{"compound": "monoclinic Ga₂O₃", "system": "Zr_Ga–V_Ga center, 4-fold O-coordinated Ga site (mean distance 1.84 Å) and 4-fold O-coordinated Ga site (mean distance 1.84 Å), total magnetic moment 1 μB for q = +1 and 2 μB for q = 0, metastable configuration for q = +1", "method": "DD-r2SCAN", "remark": "it has rearranged away from the named sites; one charge is never the lowest (negative U); may be a broken-symmetry spin state; the host also self-traps holes; its two charges lie on unlike sites; such values missed their lab check", "Franck-Condon photoionization energy for hole release from charge +1 [eV]": 2.58}
{"compound": "monoclinic HfO₂", "system": "Ba_Hf–Ta_Hf center, net spin moment: 0 μB for charge -1, 1 μB for charge -2", "method": "DFT-r2SCAN", "remark": "such energies were too low in their lab check", "vertical optical ionization energy, electron to the conduction band, initial charge state -2 [eV]": 1.21}